crystal  space group  method  density of states N(E) averaged over approximately E_F ± 0.4 eV [states/eV per atom]
LaPtCu4  F-43m, No. 216  HISS  0.384